First-principles data

Formula  Symmetry  Method  Theoretical band gap [eV]
AgBSe2  I-42d  DFT-HSE06  2.62
SnZr3O7  P2_1  DFT-HSE06  3.89